DFT results

Q: What does r²SCAN give for Sn2V4Nb3 (P-3m1)?
A: The total DOS at the Fermi energy calculated with SOC is 0.44 per eV per atom.

Task: estimate the r2SCAN+rVV10 result for the 121Sb Mössbauer spectrum of La4SbSe2S (Imma).
Answer: Sb IS vs. InSb 1.18 mm/s and Sb quadrupole coupling constant 0.28 mm/s

Task: estimate the r²SCAN result for Co2Si (Pnma).
Answer: Js 0.57 T and spin polarization at EF -29 %

Task: estimate the r²SCAN result for Ga3Ta2Zr3 (P6_3/mcm).
Answer: CIELAB lightness L* 79, a* (CIELAB colour) -1, b* (CIELAB color) 7 and CIELAB chroma C* 7

Q: What does r2SCAN+rVV10 give for SrTlO2Br (P2_1/m)?
A: The formation energy from the elements is -1.75 eV per atom.

Q: What does r²SCAN give for In2La3 (P4/mbm)?
A: The 5p orbital population per In atom (occupied states) is 2.2 and the In 5p-band center vs. EF (occupied states) is -1.11 eV.

Q: What does r2SCAN+U give for UTl2RbI6 (R3)?
A: The ΔE to next VB (same spin) is 0.00 eV and the energy distance to the opposite-spin VBM is 1.07 eV.

Q: What does r²SCAN give for Bi2Ba3O7 (I4/mmm)?
A: The Vzz(Bi) is -10.3 ×10²¹ V/m², the asymmetry parameter η of the Bi EFG tensor is 0.00, the magnitude of the Bi quadrupole coupling constant is 105 MHz and the highest zero-field quadrupole resonance frequency of the Bi nuclei is 17.6 MHz.

Q: What does r²SCAN give for Sc3Au2Sn3 (P-62m)?
A: The unscreened free-carrier plasma energy ħω_p is 4.01 eV, the unscreened plasma energy (minimum over polarisation directions) is 3.46 eV, the lowest volume plasmon energy Ep is 13.00 eV, the negative of the ratio of the real to the imaginary part of the permittivity at 633 nm is 0.16, the solar absorptance of an opaque sample is 40 % and the T_vis of a 10 nm film is 24 %.

Q: What does r²SCAN give for CaGe3 (I4/mmm)?
A: The 4s orbital population per Ge atom (occupied states) is 1.6, the Ge 4s-band center vs. EF (occupied states) is -8.09 eV, the 4p orbital population per Ge atom (occupied states) is 2.8 and the Ge 4p-band center vs. EF (occupied states) is -3.26 eV.

Task: estimate the r²SCAN result for NiMg2Ge2 (C2/m).
Answer: elastic stiffness constant C11 140 GPa, elastic stiffness constant C12 42.4 GPa, elastic stiffness constant C13 75.1 GPa, elastic stiffness constant C22 164 GPa, elastic stiffness constant C23 54.6 GPa and elastic stiffness constant C33 122 GPa

Task: estimate the r²SCAN result for PdCoAs (P4/nmm).
Answer: CIELAB lightness L* 75, a* (CIELAB colour) 2, b* (CIELAB color) 3 and CIELAB chroma C* 3

Task: estimate the r2SCAN+rVV10 result for AgCaSb (P6_3/mmc).
Answer: interband absorption edge 0.83 eV, solar absorptance of an opaque sample 54 %, T_vis of a 10 nm film 16 %, bandwidth of hyperbolic dispersion 0.00 eV and average interband ε₂ between 800 and 2500 nm 1.8

Task: estimate the r²SCAN result for Sc12Cu5Sn (Immm).
Answer: formation energy from the elements -0.26 eV per atom

Task: estimate the r2SCAN+rVV10 result for VCrRb2S4 (C2/c).
Answer: magnetic moment per atom 0.00 μB/atom

Q: What does r²SCAN give for AgPdMg (Cm)?
A: The palladium 4d density of states at the Fermi energy per eV per palladium atom is 0.11 and the silver 4d density of states at the Fermi energy per eV per silver atom is 0.029.

Q: What does r²SCAN give for Ca4SrBa3 (I4/mmm)?
A: The DOS at EF is 1.36 per eV per atom.

Task: estimate the r²SCAN result for PdRh6Ru (P4/mmm).
Answer: ruthenium 4d density of states at the Fermi energy per eV per ruthenium atom 1.14, rhodium 4d density of states at the Fermi energy per eV per rhodium atom 1.09 and palladium 4d density of states at the Fermi energy per eV per palladium atom 0.78

Task: estimate the r²SCAN result for Al3ZnCa (I4mm).
Answer: imaginary part of the interband dielectric function at 0.5 eV 15, imaginary part of the interband dielectric function at 0.75 eV 32, imaginary part of the interband dielectric function at 1 eV 30, imaginary part of the interband dielectric function at 1.25 eV 19, imaginary part of the interband dielectric function at 1.5 eV 22 and imaginary part of the interband dielectric function at 2 eV 29

Task: estimate the r2SCAN+U result for V4GaCu3O14 (P1).
Answer: 3d orbital population per V atom (occupied states) 2.9, occupied V 3d band centre relative to the VBM -5.22 eV, 2p orbital population per O atom (occupied states) 4.9 and occupied O 2p band centre relative to the VBM -4.48 eV

Q: What does r2SCAN+rVV10 give for SrPd2Bi2 (P4/nmm)?
A: The reflectance at 450 nm is 34 %, the reflectance at 550 nm is 39 %, the reflectance at 633 nm is 62 % and the reflectance at 650 nm is 65 %.

Q: What does r²SCAN give for ZnMg2Sc2 (I4/mmm)?
A: The reflectance at 450 nm is 54 %, the reflectance at 550 nm is 62 %, the reflectance at 633 nm is 65 % and the reflectance at 650 nm is 65 %.

Task: estimate the HSE06 result for NH4CsF2 (Pnma).
Answer: calculated direct band gap 7.86 eV and calculated energy gap including spin-orbit interaction 7.71 eV

Q: What does r²SCAN give for MgCrTeO6 (P-31c)?
A: The total DOS at the Fermi energy calculated with SOC is 0.26 per eV per atom.

Q: What does r²SCAN give for RuTaAs (P-6m2)?
A: The imaginary part of the interband dielectric function at 0.5 eV is 61, the imaginary part of the interband dielectric function at 0.75 eV is 40, the imaginary part of the interband dielectric function at 1 eV is 28, the imaginary part of the interband dielectric function at 1.25 eV is 26, the imaginary part of the interband dielectric function at 1.5 eV is 26 and the imaginary part of the interband dielectric function at 2 eV is 19.

Q: What does r²SCAN give for Nb3Ta2Zr (P4/mmm)?
A: The magnitude of the Ta quadrupole coupling constant is 402 MHz and the highest zero-field quadrupole resonance frequency of the Ta nuclei is 86.1 MHz.

Task: estimate the HSE06 result for Ba4MnN4 (P-1).
Answer: calculated direct band gap 0.67 eV

Task: estimate the r²SCAN result for La2Mg3Sn4 (Cmce).
Answer: total DOS at the Fermi energy calculated with SOC 0.40 per eV per atom

Task: estimate the r²SCAN result for MoNbTa2 (F-43m).
Answer: formation energy from the elements -0.05 eV per atom

Q: What does r²SCAN give for modderite (CoAs)?
A: The 3d orbital population per Co atom (occupied states) is 8.0, the Co 3d-band center vs. EF (occupied states) is -2.17 eV, the 4s orbital population per As atom (occupied states) is 1.7, the As 4s-band center vs. EF (occupied states) is -12.16 eV, the 4p orbital population per As atom (occupied states) is 3.6 and the As 4p-band center vs. EF (occupied states) is -4.80 eV.

Task: estimate the r²SCAN result for GaZnMg5 (P4/mmm).
Answer: B0 44 GPa

Q: What does r2SCAN+U shifted to the HSE06 gap give for SrNi2FeP3O12 (Imma)?
A: The energy at which direct absorption first reaches 1 per micrometre is 3.48 eV, the calculated energy difference ΔE (absorption onset minus band gap) is 0.05 eV, the energy at which direct absorption first reaches 10 per micrometre is 3.72 eV, the absorption coefficient at 589 nm from direct transitions is 0.00 per μm and the ideal solar cell efficiency for a 0.5 μm thick absorber with direct absorption only is 1.3 %.